First-principles data

Mo9Be4Li6NaSi14N36 in #38 by r²SCAN+rVV10 -> cell volume per atom 9.7 Å³ per atom
Nb16CsC8P4Se8 in #187 by r²SCAN -> cell volume per atom 18.6 Å³ per atom
AlCa27Sr13NaP28 in #143, non-spin-polarized by LAK -> cell volume per atom 28.6 Å³ per atom
CdYPSe in #156 by r²SCAN+rVV10 -> cell volume per atom 25.1 Å³ per atom